Cu8AuNi2(001) surface [#12], 11.0 Å thick | r²SCAN+rVV10 | work function 4.51 eV
Al4Ni2Ru3Nb(010) surface [#38], 8.4 Å thick | PBEsol | work function 4.90 eV
PdHf4(110) surface [#139], 9.0 Å thick | PBEsol | work function 4.05 eV
InRuSc(10-10) surface [#189], 17.5 Å thick | r2SCAN | work function 4.22 eV
Ru2Co2NiAl5 [Amm2], (010) surface, 6.1 Å film | PBEsol | work function 4.84 eV
Ru3TiSc2Si3(010) surface [#38], 11.6 Å thick | HSE06 | work function 3.88 eV
PdPtMg4Ge2(11-20) surface [#187], 6.6 Å thick | r2SCAN | work function 4.10 eV
NbTiZr2N4(11-20) surface [#187], 6.1 Å thick | BEEF-vdW | work function 3.94 eV
PtHfSi2(010) surface [#31], 5.7 Å thick | r²SCAN+rVV10 (remark: doubtful) | work function 4.65 eV
V7W2Mo2 [C2/m], (100) surface, 5.4 Å film | PBEsol | work function 3.67 eV
RuCeAsO(100) surface [#129], 4.1 Å thick | r²SCAN+SOC (remark: doubtful) | work function 4.20 eV
GaAgAuSc(110) surface [#216], 6.9 Å thick | r2SCAN (remark: doubtful: the cells may differ in a second way, such as a distortion that only some of them made, so their differences needn't come from the stated change) | work function 4.15 eV